Relaxed structures from a DFT study of interstitial Ga near the interface of amorphous SiO2 on amorphous InGaZnO4 (model 2)

They can include metastable forms and reference structures, such as a clean host or a free molecule. Learned potentials proposed many of the starting structures, and made any amorphous part.

A periodic cell (Ga41In40O300Si70Zn40, charge +2, net moment 1 μB), relaxed in HSE06:
491
Lattice="11 11 0 -11 11 0 0 0 26.7144" pbc="T T T"
In -2.679 5.657 0.026
In 0.059 20.035 0.032
Ga 5.418 5.524 0.128
O 3.519 9.02 0.127
O -7.486 9.062 0.129
In -0.005 9.056 0.088
O 6.95 12.375 0.116
O -4.082 12.47 0.131
In -2.259 17.128 0.122
Zn -1.994 12.135 0.157
Zn 8.97 12.08 0.215
O -3.777 3.869 0.523
Zn -0.345 3.452 0.605
Zn -0.322 14.495 0.621
O -4.288 15.06 0.574
O 6.697 6.894 0.74
O -4.25 6.889 0.753
O -4.121 9.466 0.915
O 6.757 9.444 0.967
O 9.745 10.47 0.989
O -1.258 10.57 0.976
Zn -5.092 11.102 0.978
Zn 5.863 11.167 1.012
Ga -8.46 10.522 1.098
Ga 2.522 10.553 1.127
Zn 2.71 7.542 1.202
Zn 2.698 18.56 1.23
O -1.236 18.724 1.23
O -1.137 7.881 1.413
O 4.272 6.187 1.555
O -1.527 2.342 1.747
Zn 2.302 2.569 1.707
O -1.63 13.424 1.659
Zn 2.279 13.619 1.72
O 4.013 17.269 1.72
O 1.481 9.175 1.817
O -6.767 11.022 1.792
O 4.209 11.016 1.814
O 1.442 20.172 1.809
O 0.949 4.058 2.012
O -1.923 5.313 2.015
O 0.906 15.105 2.048
O -9.373 11.854 2.131
O 1.605 11.889 2.144
O -1.996 16.319 2.057
Zn -0.172 6.48 2.266
In -2.445 9.24 2.297
In 8.538 9.25 2.27
Zn -0.445 0.744 2.447
Zn -0.491 11.8 2.422
Zn -0.221 17.496 2.384
In -3.106 3.424 2.588
In -5.224 6.678 2.605
In -3.162 14.481 2.567
O 1.686 6.807 2.822
In 5.765 6.885 2.832
O -7.385 14.386 2.781
O 1.555 17.85 2.931
O 3.469 14.353 2.975
In 2.916 16.295 3.239
In 2.903 5.206 3.266
O 6.582 13.01 3.361
O -4.405 13.051 3.381
O -3.472 7.65 3.468
O 7.571 7.705 3.477
Ga -6.435 10.29 3.485
Ga 4.569 10.287 3.499
O 8.94 10.828 3.535
O -2.065 10.856 3.534
O -4.212 5.088 3.63
Ga 1.694 8.582 3.619
Ga 1.657 19.605 3.646
O 3.624 8.716 3.654
O -7.457 8.788 3.731
O -4.238 16.153 3.671
In 0.073 3.633 3.837
Ga -2.443 5.987 3.754
O -4.635 10.224 3.768
O 6.369 10.205 3.779
In 0.105 14.661 3.899
Ga -2.466 16.949 3.851
Zn -6.222 13.414 3.976
Zn 4.787 13.425 4.009
O 0.166 1.655 4.22
O 0.132 12.67 4.198
O -0.795 6.619 4.316
Zn -9.094 11.822 4.29
Zn 1.899 11.853 4.255
O -1.859 4.055 4.357
O 4.434 6.296 4.398
Ga -3.646 11.705 4.432
Ga 7.349 11.698 4.445
O -1.865 15.066 4.369
O 4.48 17.304 4.426
O -0.866 17.679 4.372
O 3.854 11.634 4.516
O -7.142 11.659 4.5
O 0.979 10.015 4.596
O 0.923 21.022 4.617
O 1.588 4.639 5.039
Zn -4.099 8.704 5.127
Zn -0.923 11.127 5.146
O 1.567 15.693 5.098
Zn 6.918 8.755 5.182
Zn 10.082 11.11 5.162
Ga 5.77 16.167 5.324
Ga -5.263 16.142 5.354
Ga 3.719 7.746 5.493
Ga -7.267 7.752 5.474
O 1.812 7.775 5.474
O -6.498 14.72 5.476
O 1.798 18.803 5.538
O 8.629 12.368 5.64
O 4.57 14.699 5.555
O -2.381 12.372 5.651
O -5.951 9.043 5.972
O 5.04 9.029 5.964
In 0.248 6.378 6.119
O -4.352 6.742 6.139
O 6.639 6.738 6.113
O -2.649 9.578 6.088
O 8.369 9.597 6.116
Ga 2.794 14.662 6.148
In 0.267 17.378 6.144
Ga 2.764 3.633 6.162
O 6.185 11.973 6.249
O 2.343 12.859 6.248
O -4.824 11.985 6.257
O -8.645 12.828 6.281
In -1.972 3.266 6.393
O -3.944 4.233 6.405
Ga 1.106 9.527 6.447
In -1.986 14.267 6.408
O -3.984 15.224 6.429
In -6.682 11.094 6.533
In 4.314 11.1 6.537
Ga 1.108 20.51 6.473
O -10.989 11.002 6.92
O 0.021 11.019 6.888
O -1.444 5.332 7.05
O 3.978 6.682 7.025
O -1.462 16.336 7.044
O 3.959 17.722 7.042
O 2.722 9.864 7.244
Ga -3.253 5.809 7.321
O -8.286 9.9 7.267
Zn -3.121 11.39 7.293
Zn 7.89 11.412 7.311
Zn -4.793 13.667 7.346
Zn 6.188 13.702 7.295
Ga -3.265 16.812 7.322
Ga 0.887 1.52 7.422
O -0.107 3.059 7.354
O -0.105 8.348 7.404
Ga 0.89 12.543 7.399
O -0.121 14.068 7.365
O -0.112 19.346 7.444
Zn 5.567 7.749 7.511
Zn -5.433 7.76 7.505
Ga -1.936 8.848 7.581
Ga -1.93 19.856 7.612
O 2.847 4.146 7.901
O 2.835 15.157 7.898
O 1.06 6.106 8.14
O -2.925 13.288 8.144
O 8.071 13.294 8.133
O 1.054 17.109 8.181
O -2.76 7.398 8.331
O -2.791 18.406 8.329
Ga 2.967 5.987 8.378
Ga 2.965 16.997 8.381
Zn -0.055 4.541 8.623
O -6.583 11.639 8.603
O 4.401 11.637 8.593
Zn -0.033 15.531 8.655
O -2.614 10.127 8.778
O 8.378 10.133 8.799
Zn -7.664 13.533 8.902
Zn 3.332 13.549 8.889
O -5.586 14.08 9.039
O 5.413 14.088 9.013
O -3.811 5.277 9.059
O -5.562 8.77 9.059
O 5.425 8.77 9.051
O -9.352 12.497 9.092
O 1.649 12.499 9.07
O -3.82 16.279 9.06
Ga 0.658 7.841 9.223
In -7.442 9.72 9.184
In 3.541 9.719 9.18
Ga 0.656 18.845 9.247
O 2.561 7.743 9.522
O 2.561 18.759 9.545
Ga -2.393 2.709 9.827
O 4.177 5.788 9.813
Ga -2.297 6.205 9.823
Ga -2.39 13.707 9.837
O 4.176 16.792 9.813
Ga -2.309 17.206 9.826
Ga -5.344 15.673 9.934
Ga 5.657 15.679 9.92
O 0.503 9.595 10.024
Zn -1.179 10.582 10.042
O -1.504 4.404 10.12
Zn 9.813 10.588 10.069
O -1.512 15.407 10.129
O 0.492 20.595 10.057
O -1.032 1.524 10.177
O -0.681 7.099 10.217
O -1.03 12.519 10.173
O -0.705 18.112 10.221
In -3.982 8.978 10.335
In 7.006 8.977 10.332
In -5.727 12.358 10.444
In 5.284 12.377 10.416
Ga 0.698 12.996 10.537
Ga 0.693 2.005 10.552
O 1.049 3.807 10.895
O -7.297 13.655 10.871
O 3.702 13.659 10.855
O 1.041 14.804 10.876
O -7.513 10.575 11.066
O 3.461 10.568 11.057
O -3.635 13.167 11.117
O 7.356 13.166 11.105
Ga 3.695 7.075 11.156
O -3.131 7.15 11.183
O -3.144 18.15 11.184
Ga 3.698 18.083 11.158
O -4.902 10.658 11.315
O 6.077 10.664 11.291
O 8.692 9.749 11.543
O -2.286 9.752 11.532
Ga 2.741 3.905 11.709
In 1.547 10.107 11.748
Ga 2.737 14.909 11.691
O 5.939 15.77 11.741
In -9.432 10.121 11.753
O -5.06 15.768 11.753
Zn -0.419 4.675 11.93
O -5.704 7.886 11.884
O 5.287 7.886 11.882
Zn -0.423 15.675 11.934
O 0.927 1.109 12.125
O 0.92 12.102 12.112
O 3.01 5.674 12.263
In -1.359 7.961 12.261
O 2.684 8.256 12.263
O 3.001 16.677 12.251
In -1.362 18.966 12.258
O 2.7 19.265 12.278
In -3.378 11.415 12.464
In 7.588 11.407 12.467
Zn -4.075 14.404 12.693
Zn 6.923 14.406 12.68
O -0.234 6.324 12.823
In -4.318 6.433 12.784
In -6.622 9.649 12.776
In 4.36 9.65 12.76
O -0.232 17.329 12.816
In -4.32 17.435 12.791
Zn 1.456 7.043 13.19
Zn 1.451 18.061 13.188
O 0.293 9.066 13.299
O 0.302 20.067 13.297
O 2.612 3.424 13.476
O -4.799 12.84 13.504
O 6.178 12.851 13.492
O 2.594 14.424 13.457
O -0.655 3.458 13.621
O -2.914 4.733 13.552
O -0.668 14.465 13.626
O -2.926 15.734 13.578
O -2.848 7.594 13.838
O -8.561 10.479 13.802
O 2.431 10.468 13.797
O -2.844 18.587 13.841
In 0.962 2.116 13.915
O -2.033 11.696 13.884
O 8.953 11.674 13.87
In 0.945 13.114 13.897
O -5.403 10.487 14.185
O 5.596 10.491 14.153
In 3.474 5.085 14.299
In 3.459 16.085 14.284
O -5.728 6.22 14.416
O 5.28 6.227 14.427
Si 1.125 9.85 14.489
Si 1.131 20.856 14.486
Si -1.824 4.084 14.589
Si -1.827 15.09 14.609
Si -5.376 11.994 14.77
Si 5.608 11.993 14.754
O -10.838 11.069 14.997
O 0.158 11.059 15.01
O 2.175 6.508 15.08
O 2.166 17.511 15.073
Si -1.481 10.969 15.179
Si 9.522 10.959 15.162
O 4.156 12.53 15.236
O -6.826 12.55 15.237
O -2.688 3.005 15.436
Si -2.84 8.098 15.375
O -2.026 9.477 15.372
O 9.004 9.459 15.371
Si -2.835 19.095 15.377
O -2.681 14.02 15.478
O -6.977 8.229 15.628
O 4.027 8.236 15.628
Si -5.706 7.229 15.719
Si 5.302 7.243 15.725
O 1.639 13.448 15.736
O 1.661 2.458 15.755
O -1.141 4.996 15.762
O -4.405 8.139 15.813
O 6.598 8.162 15.806
O 1.432 8.907 15.755
O -1.132 16.008 15.773
O 1.433 19.915 15.754
O 6.598 12.133 16.039
Si 2.522 7.768 16.058
O -4.396 12.146 16.065
Si 3.162 13.402 16.14
Si 2.515 18.767 16.054
O 3.892 3.99 16.187
Si -7.814 13.413 16.154
O 3.868 14.977 16.159
O -2.149 7.204 16.506
O -1.816 11.772 16.53
O 9.181 11.763 16.509
Si -3.015 12.849 16.532
Si 7.982 12.837 16.494
O -2.174 18.196 16.521
O -5.919 6.209 16.957
O 5.103 6.226 16.968
Si -1.605 5.813 17.085
Si -1.594 16.819 17.1
Si 4.646 15.732 17.429
Si 4.672 4.751 17.452
O 2.55 7.499 17.633
O 2.529 18.493 17.628
O -7.793 12.937 17.683
O 3.169 12.939 17.674
O 5.917 14.882 17.847
O -2.758 5.041 17.912
O -5.057 14.909 17.886
O -3.041 13.406 18.05
O 7.958 13.401 18.003
O -2.718 16.037 17.955
O -0.447 6.153 18.159
O -0.432 17.184 18.163
O -10.215 11.77 18.404
O 0.751 11.773 18.416
Si -3.608 3.814 18.511
Si -3.587 14.829 18.561
O 3.676 4.836 18.691
O 3.636 15.817 18.655
Si -8.947 12.755 18.79
Si 2.022 12.759 18.788
Si 2.573 7.908 19.196
Si 2.574 18.901 19.19
O -1.107 20.762 19.236
O 1.438 3.172 19.259
O -1.123 9.758 19.257
O 1.4 14.172 19.262
O -8.02 9.44 19.43
O 2.983 9.447 19.442
Si 10.877 11.041 19.543
Si -0.143 11.038 19.564
Si -0.14 6.529 19.709
Si -0.139 17.54 19.72
O 1.129 7.517 19.772
O 1.139 18.512 19.796
O 3.641 7.049 20.031
O -8.087 12.058 19.975
O 2.895 12.068 19.968
O 3.654 18.034 20.001
O -3.652 3.849 20.118
Si 3.789 16.444 20.147
Si 3.807 5.464 20.183
O -3.639 14.906 20.175
O -1.075 1.127 20.3
O -1.301 7.406 20.437
O -1.082 12.111 20.355
O -1.3 18.425 20.446
O 0.142 5.13 20.495
Si -8.435 10.579 20.51
Si 2.558 10.591 20.513
O 0.115 16.133 20.502
Si 1.278 3.98 20.649
Si -1.695 8.968 20.596
O -10.033 10.508 20.629
O 0.963 10.502 20.632
Si -1.7 19.989 20.574
Si 1.255 14.984 20.651
O 5.24 16.223 20.739
O 5.258 5.287 20.807
O 7.707 9.036 20.934
O 2.662 4.733 21.047
O -3.282 9.023 20.967
O 2.64 15.741 21.027
Si -4.544 15.422 21.417
Si 6.482 15.432 21.354
Si 9.368 11.602 21.732
O 0.99 2.851 21.772
O -1.167 9.953 21.834
O 9.803 9.994 21.807
O 7.748 11.536 21.828
Si -1.597 11.561 21.796
O 0.984 13.862 21.785
O -7.781 10.414 21.949
O -3.215 11.502 21.929
O 3.199 10.45 21.962
O -3.662 5.468 22.217
Si -3.726 9.968 22.236
Si 7.248 10.011 22.175
O -5.218 14.174 22.193
O 5.874 14.23 22.244
O -5.315 9.822 22.337
O 5.663 9.852 22.297
O -3.746 16.342 22.459
O -1.023 1.551 22.881
O -0.951 12.492 22.942
Si -6.587 10.541 22.997
Si 4.411 10.586 22.987
Si 0.419 2.244 23.139
Si 0.465 13.251 23.172
O -1.425 4.909 23.398
O -2.142 7.344 23.386
O -6.139 12.038 23.386
O 4.87 12.079 23.367
O -2.312 18.385 23.411
Si -2.758 5.841 23.492
O -1.387 16.021 23.471
Si -5.787 13.583 23.556
Si 5.304 13.607 23.594
Si -2.773 16.845 23.635
O -3.119 9.67 23.723
O 7.852 9.763 23.68
O -9.725 12.14 23.985
O 1.389 12.215 24.029
O -7.185 14.279 24.076
O 0.471 3.447 24.21
O 3.956 14.34 24.174
O 0.46 14.468 24.22
O 0.877 5.984 24.274
O 3.92 9.875 24.348
O 0.999 16.992 24.26
Si -2.087 8.609 24.391
O -7.108 9.863 24.354
Si -2.157 19.682 24.359
Si -0.262 4.843 24.483
Si -0.174 15.901 24.499
O 6.454 13.776 24.736
O -4.674 13.86 24.728
O 3.184 7.314 24.791
O 3.29 18.311 24.822
O -0.702 20.09 24.833
O -3.503 5.603 24.876
O -0.657 9.121 24.86
O -3.353 16.66 25.127
Si 3.962 8.633 25.348
Si 2.005 6.345 25.363
Si -6.965 8.643 25.38
Si 2.105 17.361 25.384
O 5.543 8.229 25.477
O -5.378 8.351 25.501
Si 1.077 1.198 25.603
Si 3.284 3.415 25.586
Si 1.213 12.272 25.651
Si 3.471 14.505 25.702
O -2.786 8.119 25.807
O 8.128 8.266 25.811
O 2.718 4.911 25.852
O 2.786 15.948 25.92
O -0.805 4.852 26.029
O -0.34 1.755 26.13
O -0.672 15.948 26.062
O 2.191 2.336 26.18
O -0.206 12.829 26.19
O -9.526 10.773 26.257
O 1.553 10.816 26.265
O 2.369 13.374 26.25
Si -4.825 13.829 26.34
Si 6.35 13.842 26.35
O 1.32 7.09 26.612
Si -4.201 8.233 26.565
Si 6.707 8.293 26.553
O -6.459 13.982 26.567
O 1.341 18.154 26.57
O 4.756 14.128 26.656

A periodic cell (Ga41In40O300Si70Zn40, charge +1), relaxed in HSE06:
491
Lattice="11 11 0 -11 11 0 0 0 26.7144" pbc="T T T"
In -2.681 5.686 0.053
In -0.019 9.05 0.106
O -7.484 9.06 0.136
O 3.536 9.084 0.135
O -4.061 12.45 0.141
O 6.955 12.395 0.13
In -2.533 16.833 0.142
In 0.01 20.027 0.064
Zn -1.991 12.149 0.208
Zn 9.009 12.116 0.219
O -3.782 3.89 0.534
O -3.762 14.981 0.481
Zn -0.324 3.496 0.639
Zn -0.302 14.503 0.629
O -4.286 6.89 0.748
O 6.719 6.88 0.683
O -4.167 9.469 0.907
O 6.782 9.463 0.887
O 9.74 10.502 0.99
O -1.262 10.565 0.995
Zn -5.116 11.127 0.966
Zn 5.875 11.159 1.022
Ga -8.467 10.526 1.117
Ga 2.528 10.559 1.13
Zn 2.674 7.587 1.247
Zn 2.675 18.571 1.24
O -1.299 18.751 1.223
O -1.219 7.876 1.384
O 3.993 6.275 1.688
O -1.53 13.401 1.739
Zn 2.32 13.591 1.743
O 3.973 17.264 1.719
O -1.526 2.363 1.753
Zn 2.308 2.568 1.761
O 1.463 9.188 1.814
O -6.777 11.027 1.8
O 4.213 11.03 1.829
O 1.431 20.171 1.809
O 0.959 4.066 2.038
O 0.96 15.08 2.032
O -1.957 5.327 2.053
O -1.928 16.311 2.104
O -9.381 11.848 2.164
O 1.616 11.879 2.166
Zn -0.281 6.531 2.343
In -2.498 9.245 2.294
In 8.501 9.215 2.254
Zn -0.464 11.764 2.449
Zn -0.289 17.563 2.366
Zn -0.456 0.739 2.452
In -3.109 3.423 2.601
In -5.264 6.662 2.604
In 5.746 6.658 2.592
In -3.115 14.438 2.584
O 1.511 6.841 2.931
O -7.473 14.368 2.941
O 1.498 17.846 2.939
O 3.506 14.36 2.978
In 2.868 5.279 3.201
In 2.862 16.281 3.221
O 7.479 7.639 3.422
O -4.407 13.031 3.378
O 6.587 13.004 3.369
O -3.534 7.646 3.461
Ga -6.447 10.281 3.486
Ga 4.544 10.269 3.507
O -2.081 10.836 3.545
O 8.924 10.795 3.528
O -4.246 5.074 3.644
Ga 1.625 8.596 3.647
O -4.242 16.078 3.64
Ga 1.635 19.599 3.65
O -7.474 8.776 3.722
O 3.522 8.762 3.726
Ga -2.508 5.984 3.803
O -4.649 10.209 3.77
O 6.349 10.193 3.755
Ga -2.503 16.966 3.848
In 0.084 3.634 3.861
In 0.081 14.64 3.852
Zn -6.209 13.416 4.02
Zn 4.793 13.41 4.029
O 0.143 1.651 4.229
O 0.136 12.662 4.228
Zn -9.102 11.833 4.296
Zn 1.896 11.845 4.294
O -1.859 4.052 4.372
O 4.449 6.28 4.408
O -0.917 6.684 4.401
Ga -3.655 11.686 4.435
Ga 7.347 11.665 4.426
O -1.856 15.068 4.394
O 4.444 17.282 4.426
O -0.928 17.729 4.408
O -7.149 11.641 4.513
O 3.85 11.634 4.527
O 0.912 10.02 4.62
O 0.91 21.018 4.621
O 1.552 4.667 5.079
Zn -4.12 8.694 5.125
Zn 6.887 8.687 5.113
O 1.543 15.676 5.085
Zn -0.928 11.113 5.157
Zn 10.072 11.098 5.151
Ga -5.273 16.157 5.334
Ga 5.734 16.156 5.334
Ga -7.286 7.734 5.469
Ga 3.711 7.728 5.46
O 1.782 7.792 5.541
O 1.785 18.796 5.542
O 8.613 12.345 5.635
O -6.45 14.681 5.575
O 4.555 14.679 5.586
O -2.389 12.358 5.652
O -5.973 9.025 5.972
O 5.029 9.021 5.961
Ga 2.765 3.645 6.145
In 0.24 6.367 6.119
O -4.368 6.727 6.139
O 6.646 6.735 6.116
O -2.691 9.575 6.106
O 8.314 9.569 6.096
Ga 2.765 14.651 6.145
In 0.242 17.374 6.125
O -4.836 11.976 6.25
O 6.168 11.967 6.248
O -8.668 12.84 6.267
O 2.322 12.849 6.261
In -1.994 3.246 6.391
O -3.959 4.225 6.405
In -1.992 14.253 6.406
O -3.967 15.234 6.408
Ga 1.09 9.506 6.47
In -6.689 11.075 6.53
In 4.315 11.069 6.536
Ga 1.091 20.505 6.473
O -0.003 10.999 6.92
O 10.994 10.995 6.92
O 3.96 6.69 7.029
O 3.948 17.704 7.042
O -1.459 5.317 7.081
O -1.459 16.327 7.079
Ga -3.268 5.796 7.322
O -8.304 9.896 7.269
O 2.697 9.891 7.267
Zn -3.145 11.393 7.294
Zn 7.857 11.393 7.29
Zn -4.841 13.697 7.288
Zn 6.157 13.694 7.284
Ga -3.27 16.803 7.321
Ga 0.875 1.517 7.411
O -0.142 3.038 7.371
O -0.134 8.344 7.438
Ga 0.874 12.522 7.412
O -0.145 14.042 7.391
O -0.134 19.343 7.441
Zn -5.448 7.749 7.502
Zn 5.554 7.753 7.491
Ga -1.958 8.842 7.584
Ga -1.957 19.844 7.581
O 2.813 4.141 7.898
O 2.808 15.144 7.899
O -2.958 13.284 8.138
O 8.046 13.279 8.131
O 1.045 6.108 8.163
O 1.044 17.112 8.171
O -2.791 7.395 8.339
O -2.798 18.401 8.338
Ga 2.952 5.979 8.368
Ga 2.949 16.98 8.376
Zn -0.079 4.541 8.606
O -6.596 11.628 8.596
O 4.402 11.629 8.596
Zn -0.069 15.544 8.622
O -2.635 10.123 8.788
O 8.366 10.124 8.782
Zn -7.681 13.533 8.889
Zn 3.32 13.536 8.887
O 5.417 8.758 9.05
O -5.603 14.081 9.013
O 5.397 14.081 9.01
O -3.828 5.266 9.064
O -5.582 8.755 9.059
O -9.364 12.488 9.085
O 1.64 12.486 9.084
O -3.829 16.27 9.061
Ga 0.641 7.829 9.228
In -7.458 9.713 9.179
In 3.537 9.712 9.179
Ga 0.641 18.833 9.234
O 2.55 7.747 9.538
O 2.549 18.751 9.549
Ga -2.405 2.703 9.815
O 4.156 5.776 9.811
Ga -2.315 6.196 9.822
Ga -2.402 13.706 9.819
O 4.153 16.774 9.818
Ga -2.317 17.199 9.821
Ga -5.36 15.668 9.921
Ga 5.639 15.667 9.921
O 0.484 9.581 10.042
Zn -1.186 10.58 10.034
Zn 9.81 10.582 10.035
O 0.48 20.583 10.048
O -1.52 4.397 10.127
O -1.522 15.401 10.131
O -1.048 1.516 10.181
O -0.701 7.089 10.229
O -1.048 12.516 10.183
O -0.705 18.093 10.229
In -3.982 8.979 10.307
In 7.015 8.979 10.303
In -5.721 12.363 10.412
In 5.278 12.365 10.411
Ga 0.679 1.997 10.542
Ga 0.681 12.996 10.54
O 1.039 3.792 10.905
O -7.3 13.648 10.861
O 3.7 13.651 10.859
O 1.037 14.795 10.9
Ga 3.676 7.076 11.144
O -7.534 10.563 11.06
O 3.461 10.564 11.058
O -3.649 13.166 11.104
O 7.348 13.162 11.103
O -3.149 7.149 11.178
Ga 3.675 18.077 11.151
O -3.15 18.151 11.178
O -4.915 10.655 11.295
O 6.079 10.653 11.291
O -2.296 9.747 11.53
O 8.698 9.748 11.527
Ga 2.737 3.896 11.696
In -9.45 10.109 11.747
In 1.546 10.105 11.744
Ga 2.736 14.9 11.695
O -5.075 15.764 11.745
O 5.924 15.761 11.745
Zn -0.431 4.674 11.921
O -5.729 7.872 11.885
O 5.271 7.874 11.88
Zn -0.43 15.68 11.921
O 0.913 1.099 12.117
O 0.912 12.096 12.114
In -1.368 7.955 12.249
In -1.368 18.962 12.247
O 2.989 5.67 12.252
O 2.676 8.254 12.272
O 2.986 16.672 12.257
O 2.678 19.258 12.281
In -3.385 11.411 12.439
In 7.601 11.407 12.446
Zn -4.086 14.401 12.678
Zn 6.915 14.399 12.678
O -0.249 6.316 12.831
In -4.333 6.431 12.773
In -6.633 9.643 12.756
In 4.363 9.643 12.752
O -0.249 17.323 12.83
In -4.332 17.435 12.773
Zn 1.438 7.045 13.181
Zn 1.439 18.049 13.189
O 0.287 9.059 13.298
O 0.288 20.065 13.301
O 2.617 3.416 13.469
O -4.805 12.834 13.492
O 6.183 12.838 13.492
O 2.61 14.414 13.466
O -0.661 3.45 13.621
O -2.922 4.723 13.557
O -0.667 14.455 13.618
O -2.93 15.726 13.567
O -2.856 7.579 13.834
O -8.573 10.48 13.798
O 2.428 10.469 13.795
O -2.856 18.587 13.834
In 0.961 2.111 13.9
O -2.051 11.683 13.874
O 8.939 11.66 13.878
In 0.952 13.112 13.893
O -5.419 10.476 14.17
O 5.58 10.48 14.163
In 3.466 5.093 14.274
In 3.461 16.087 14.281
O -5.725 6.214 14.421
O 5.276 6.227 14.42
Si 1.122 9.848 14.481
Si 1.123 20.854 14.483
Si -1.827 4.077 14.589
Si -1.829 15.081 14.592
Si -5.384 11.982 14.75
Si 5.607 11.984 14.752
O -10.846 11.063 15.002
O 0.154 11.058 14.996
O 2.168 6.507 15.078
O 2.167 17.508 15.082
Si 9.516 10.949 15.168
Si -1.483 10.955 15.158
O -6.829 12.543 15.23
O 4.16 12.533 15.24
O -2.688 2.999 15.444
Si -2.838 8.086 15.368
O 9.005 9.447 15.384
O -2.018 9.46 15.36
Si -2.844 19.089 15.37
O -2.683 14.01 15.463
O -6.972 8.23 15.621
O 4.02 8.237 15.62
O 1.655 2.45 15.745
Si -5.703 7.228 15.718
Si 5.296 7.245 15.713
O 1.639 13.443 15.739
O -1.14 4.987 15.764
O -4.4 8.135 15.817
O 6.59 8.165 15.804
O 1.427 8.91 15.753
O -1.131 15.996 15.759
O 1.434 19.914 15.752
Si 2.516 7.769 16.048
O -4.399 12.125 16.043
O 6.594 12.126 16.043
Si -7.818 13.416 16.134
Si 3.163 13.405 16.139
Si 2.521 18.771 16.051
O 3.887 3.993 16.159
O 3.868 14.98 16.163
O -2.146 7.197 16.504
O -1.817 11.754 16.512
O 9.175 11.754 16.517
Si -3.016 12.826 16.5
Si 7.978 12.83 16.497
O -2.195 18.175 16.512
O -5.917 6.212 16.96
O 5.096 6.23 16.96
Si -1.602 5.807 17.084
Si -1.589 16.809 17.083
Si 4.671 4.748 17.421
Si 4.646 15.736 17.43
O 2.546 7.505 17.626
O 2.547 18.513 17.629
O 3.173 12.947 17.676
O -7.788 12.964 17.672
O -5.049 14.907 17.836
O -2.756 5.036 17.911
O 5.915 14.885 17.854
O -3.047 13.376 18.019
O 7.951 13.396 18.008
O -2.696 16.013 17.952
O -0.425 17.191 18.14
O -0.447 6.149 18.164
O -10.195 11.783 18.401
O 0.76 11.776 18.418
Si -3.608 3.813 18.514
Si -3.584 14.801 18.514
O 3.681 4.821 18.668
O 3.637 15.826 18.66
Si -8.93 12.77 18.786
Si 2.03 12.763 18.791
Si 2.579 7.91 19.187
Si 2.587 18.916 19.19
O -1.083 20.785 19.232
O 1.444 3.175 19.276
O -1.112 9.761 19.259
O 1.407 14.173 19.272
O -7.991 9.449 19.445
O 2.989 9.446 19.446
Si 10.904 11.059 19.546
Si -0.134 11.042 19.565
Si -0.133 6.528 19.712
Si -0.13 17.554 19.695
O 1.142 7.508 19.774
O 1.142 18.534 19.779
O 3.661 7.047 20.003
O -8.057 12.071 19.961
O 2.903 12.069 19.97
O 3.653 18.041 20.009
O -3.646 3.857 20.122
O -3.651 14.841 20.128
Si 3.812 5.46 20.152
Si 3.796 16.451 20.151
O -1.033 1.145 20.321
O -1.288 7.413 20.441
O -1.072 12.118 20.353
O -1.298 18.438 20.416
O 0.149 5.132 20.504
Si -8.405 10.599 20.514
Si 2.566 10.592 20.517
O 0.127 16.151 20.485
Si -1.685 8.974 20.6
O -10.003 10.522 20.627
O 0.971 10.504 20.634
Si -1.68 20.006 20.563
Si 1.287 3.986 20.664
Si 1.261 14.995 20.655
O 5.251 16.239 20.736
O 5.267 5.272 20.769
O 7.724 9.072 20.911
O 2.676 4.747 21.038
O -3.273 9.027 20.964
O 2.649 15.747 21.032
Si -4.509 15.433 21.355
Si 6.495 15.451 21.358
O 1.022 2.872 21.803
O -1.16 9.964 21.833
O 9.835 9.993 21.803
Si -1.594 11.57 21.793
O 7.801 11.563 21.842
Si 9.423 11.608 21.754
O 0.977 13.887 21.797
O -3.213 11.508 21.91
O -7.76 10.463 21.959
O 3.208 10.45 21.966
O -3.646 5.484 22.219
Si -3.722 9.974 22.23
Si 7.27 10.043 22.157
O -3.637 16.467 22.239
O -5.311 9.815 22.327
O 5.681 9.898 22.262
O -5.138 14.265 22.269
O 5.884 14.259 22.254
O -0.945 1.524 22.916
O -0.956 12.509 22.937
Si -6.558 10.564 23.004
Si 4.431 10.616 22.977
Si 0.473 2.267 23.184
Si 0.462 13.261 23.181
O 4.876 12.113 23.342
O -2.136 18.441 23.319
O -1.409 4.943 23.411
O -2.155 7.37 23.388
O -6.05 12.055 23.357
O -1.337 16 23.388
Si -2.646 16.92 23.427
Si -2.751 5.86 23.505
Si -5.701 13.588 23.606
Si 5.31 13.635 23.603
O -3.119 9.697 23.718
O 7.853 9.747 23.653
O -9.624 12.215 24.039
O 1.383 12.222 24.031
O 0.471 3.478 24.238
O -7.091 14.255 24.171
O 3.958 14.361 24.177
O 0.461 14.472 24.239
O 0.889 6.008 24.302
O 0.963 17.001 24.291
Si -2.118 19.707 24.347
Si -2.102 8.629 24.402
O -7.088 9.902 24.364
O 3.972 9.915 24.35
Si -0.256 4.875 24.51
Ga 5.554 5.855 24.501
Si -0.193 15.895 24.508
O 6.455 13.79 24.748
O -4.562 13.864 24.746
O 3.147 7.396 24.788
O -3.428 16.729 24.842
O 3.244 18.349 24.802
O -0.696 20.181 24.849
O -3.493 5.614 24.887
O -0.673 9.136 24.875
Si 2.013 6.382 25.395
O 5.536 8.197 25.45
Si -6.982 8.661 25.378
Si 3.962 8.684 25.368
Si 2.087 17.381 25.395
O -5.401 8.334 25.479
Si 1.188 1.267 25.663
Si 3.432 3.5 25.698
O 8.116 8.204 25.718
Si 1.209 12.285 25.658
Si 3.469 14.522 25.707
O 2.772 4.969 25.849
O -2.819 8.137 25.803
O 2.784 15.969 25.91
O -0.801 15.92 26.029
O -0.811 4.886 26.05
O -0.232 1.818 26.193
O -0.212 12.842 26.191
O 2.369 13.39 26.246
O 2.351 2.374 26.264
O -9.47 10.814 26.272
O 1.552 10.835 26.27
Si -4.648 13.909 26.376
Si 6.352 13.856 26.365
Si 6.735 8.255 26.535
O 1.307 7.136 26.623
Si -4.236 8.235 26.561
O -6.255 14.205 26.645
O 1.322 18.156 26.584
O 4.754 14.148 26.658
